Task: estimate the revPBE result for ZrHf3O8 [Pmm2] (remark: doubtful).
Answer: hole mass (harmonic mean over directions) 1.193 m_e

Q: What does optB88-vdW give for Mo3WSe8 [Pmm2]?
A: The hole mass (harmonic mean over directions) is 0.968 m_e.

Q: What does r²SCAN give for TiZr2HfO8 [Cmm2] (-4.5% biaxial strain in the (001) plane, other dimensions held)?
A: The hole mass (harmonic mean over directions) is 1.863 m_e, the energy relative to the unstrained cell is 83.30 meV/atom and the mean in-plane stress, positive in tension is -26.55 GPa.

Task: estimate the r²SCAN result for SnHfZn2O6 [R3] (+1.6% biaxial strain in the (10-10) plane, other dimensions held) (remark: doubtful).
Answer: hole mass (harmonic mean over directions) 1.988 m_e

Task: estimate the revTPSS result for LiBiO3 [R-3] (on the lattice of LiNbO3) (remark: doubtful).
Answer: hole mass (harmonic mean over directions) 1.867 m_e

Task: estimate the PBEsol result for Pb3Zr2TiO9 [Pm].
Answer: hole mass (harmonic mean over directions) 0.555 m_e

Task: estimate the LDA result for Al4GaScN6 [Cm] (remark: doubtful).
Answer: hole mass (harmonic mean over directions) 0.860 m_e

Task: estimate the PBEsol result for AgSrSeH [P4/nmm] (remark: doubtful).
Answer: hole mass (harmonic mean over directions) 0.618 m_e